Computed values

CHGNet 0.3.0 (machine-learned potential) run on TiNbO4 [Cmmm, no. 65] finished: volume = 11.5 Å3/atom